Calculated properties

## an adatom of Ag on free-standing monolayer h-BN
DFT-HSE06 results
remark: such sites, shapes and spins missed their lab check
total spin moment, charge state +1: 0.0 μ_B
d_NN(Ag–N), q = +1: 2.59 Å
Bader (QTAIM) charge of the Ag atom, q = +1: 0.75 e
total spin moment, charge state 0: 1 μ_B
d_NN(Ag–B), q = 0: 3.95 Å
Bader (QTAIM) charge of the Ag atom, q = 0: 0.02 e

## Si at the Al(111)/TiN(111) coincidence interface with Ti-terminated TiN, one solute atom per 0.90 nm², with TiN strained -1.7% and -1.7% to fit a 13:12 surface-cell match at 16.1° rotation
DFT-PBEsol results
remark: not checked against measurements; an idealized interface, with no sites tried inside the TiN
solute segregation energy to the lowest-energy site from a substitutional site in bulk Al (negative if bound): -0.50 eV

## MoO2Cl2 (space group Cc)
rev-vdW-DF2 results
remark: not checked against measurements; has imaginary modes
ΔH_f(298 K), harmonic, vs. Mo(s), O2(g, 1 bar) and Cl2(g, 1 bar): -1.579 eV/atom

## ZrO2 + 3.12 at.% In + 3.12 at.% Ta (cation basis), orthorhombic Pbca, antipolar, zero external stress, random alloy modelled by one Zr30InTaO64 SQS
DFT-PBEsol results
remark: not checked against measurements
pseudocubic lattice parameter, shortest axis: 5.019 Å
b_pc (a_pc ≤ b_pc ≤ c_pc): 5.071 Å
longest pseudocubic axis: 5.245 Å

## CH3C(CH)C(CH2)(CH3)O* + O* → CH3C(C)C(CH2)(CH3)O* + OH* on Ru(0001)
optB88-vdW//rev-vdW-DF2 results
remark: not checked against measurements
reaction energy E_rxn, non-interacting separate adsorbates: 0.16 eV

## gas-phase dissociation TiCl3(OtBu)⁻ → TiCl3⁻ + OtBu
ωB97M-V//ωB97X-D3(BJ) results
remark: not checked against measurements
fragmentation energy at 0 K: 4.23 eV

## polar orthorhombic ZrO2 with Ge substituting for 6.25% of the cations, polar-phase (111) in-plane lattice, ε_∥ = +2%, this phase in its lowest-energy epitaxial orientation, single quasirandom Zr30Ge2O64 supercell
DFT (LDA) results
remark: not checked against measurements; the best-oriented polar phase is strongly distorted
pseudocubic lattice parameter, shortest axis: 5.029 Å
b_pc (a_pc ≤ b_pc ≤ c_pc): 5.038 Å
longest pseudocubic axis: 5.277 Å

## α-quartz SiO2 (space group P3221), P on Si's site next to interstitial F, charge +1, spin 1/2, about C1 symmetry, nucleus: O with 2 Si at 1.63 to 1.65 Å, 2.18 Å from the atom with the most spin
DD-PBE0 on HSE06 geometries results
remark: HSE06, which gave the structure, may spread the hole too far
a_iso(¹⁷O): -66.7 MHz
anisotropic ¹⁷O hyperfine coupling constant b (A∥ = a + 2b): -23.2 MHz
¹⁷O quadrupole coupling constant: -5.01 MHz
spin density integrated over the atom's Voronoi cell: 0.128 electrons

## amorphous In-Ga-Zn-O (In:Ga:Zn = 4:2:3), O atom (bonded to 2 In and 2 Ga; 3.69 Å from the defect) at interstitial H (charge +1; as a hydroxyl; nearest metals Zn at 2.3 Å, Zn at 2.6 Å, Zn at 2.7 Å, In at 2.8 Å and In at 2.8 Å)
HSE06 on r2SCAN geometries results
remark: such values missed their lab check; a learned potential made the glass
¹⁷O quadrupole coupling constant (C_Q): 2.55 MHz

## initially bare CoSi2(111), ending in a Si-Co-Si trilayer, after adsorbing 0.9 H per nm², 1.10 nm² surface cell
r2SCAN+rVV10 results
remark: from a provisional projection
baseline mean ICOHP per surviving Si–Co back bond, prior to modification, surface Si that goes on to bond 1 added H: -2.43 eV
mean ICOHP of the intact Si–Co back bonds after modification, for surface Si bonded to 1 added H: -2.28 eV

## amorphous In-Ga-Zn oxide (In:Ga:Zn = 1:1:2), 13 O atoms (those within 4 Å of the defect) at an O vacancy (charge +2; the missing O was bonded to 2 In and 2 Zn; nearest metals In at 2.0 Å, Zn at 2.4 Å, In at 2.5 Å, Zn at 3.2 Å and Zn at 3.3 Å)
DFT-r2SCAN results
remark: not checked against measurements; a learned potential made the glass; includes a lasting rearrangement of the glass; without the cell's charged background, about 0.2 eV higher per unit of positive charge
average initial-state O 1s BE shift vs. the same atoms in the defect-free cell: 0.26 eV

## gaseous RuOI2⁻, doublet, anion of: diiodooxoruthenium
ωB97X-D3(BJ) results
harmonic frequency 1 of 6 (lowest to highest): 49 cm⁻¹
harmonic frequency 2 of 6 (lowest to highest): 78 cm⁻¹
harmonic frequency 3 of 6 (lowest to highest): 157 cm⁻¹
harmonic frequency 4 of 6 (lowest to highest): 182 cm⁻¹
harmonic frequency 5 of 6 (lowest to highest): 274 cm⁻¹
harmonic frequency 6 of 6 (lowest to highest): 1064 cm⁻¹